Hf on the Lu site in perovskite lanthanum lutetium oxide (substituted fraction x = 1/8) was studied in r²SCAN (remark: doubtful: two programs disagree under PBEsol), where its substitution energy equals 1.85 eV. Within r2SCAN+SOC, S on the P site (site 2 of 3) in AsIn6P5 (space group P-4m2) (substituted fraction x = 1/10) (remark: doubtful: it includes the strain energy of another functional's geometry) is found to have a substitution energy of 0.31 eV. Fe on the Ta site in Ba2NbO6Ta (space group Fm-3m) (substituted fraction x = 1/4) was studied in optB88-vdW (remark: doubtful: it includes the strain energy of another functional's geometry), where its substitution energy equals 2.40 eV. Te substituting for Cl (site 1 of 3) in CsAlCl4 (space group Pnma) (1 in 32) was studied in GGA-PBEsol, where its substitution energy equals 3.41 eV. Within PET-OMat-S (machine-learned potential), Cl on the Br site (next to 1 Pd) in Br6Cs2HgPd (space group I4/mmm) (substituted fraction x = 1/24) is found to have a substitution energy of -0.36 eV. Within GGA-PBEsol, Bi substituting for Sn in Pd2CuSn (space group P4/mmm) (1 in 8) (remark: doubtful) is found to have a substitution energy of 1.36 eV. Within r2SCAN+D3(BJ)-ATM, Ga on the Ag site in silver aluminium telluride (space group I-42d) (substituted fraction x = 1/8) (remark: doubtful: it includes the strain energy of another functional's geometry) is found to have a substitution energy of 1.25 eV. Within rVV10, Zn on the Ga site (site 2 of 8) in Ga8S3Se5 (space group P3m1) (substituted fraction x = 1/24) is found to have a substitution energy of 0.42 eV. Ir on the Pt site (4-fold site) in Ge3NiPd3Pt2 (space group Pm) (substituted fraction x = 1/8) was studied in HSE, where its substitution energy equals 0.69 eV. Nb on the Sn site in stannite Cu2HgSe4Sn (substituted fraction x = 1/4) was studied in r2SCAN+rVV10 (remark: doubtful: it includes the strain energy of another functional's geometry), where its substitution energy equals -0.28 eV. Within r²SCAN, Pd on the In site in α′-Ag3In (substituted fraction x = 1/8) (remark: doubtful) is found to have a substitution energy of -0.31 eV. Within OFR2, Mg on the In site in rock-salt indium(III) phosphide (space group Fm-3m) (substituted fraction x = 1/16) (remark: doubtful: it includes the strain energy of another functional's geometry) is found to have a substitution energy of -0.47 eV. S on the C site (site 1 of 4) in disilicon carbide (space group Cm) (substituted fraction x = 1/12) was studied in r²SCAN, where its substitution energy equals 1.32 eV. Within r²SCAN, Mo on the Ti site (next to 6 Al and 6 Ti) in titanium monoaluminide (space group Pmma) (substituted fraction x = 1/16) is found to have a substitution energy of 0.04 eV. Within PET-OMAD-S (machine-learned potential), As on the Si site in LaMgPdSi2 (space group I-4m2) (substituted fraction x = 1/10) is found to have a substitution energy of -0.53 eV. Within PET-OMat-S (machine-learned potential), Zn on the Co site (next to 2 Co and 10 Cu) in Co2Cu5Pt (space group Cmmm) (substituted fraction x = 1/8) is found to have a substitution energy of -0.97 eV.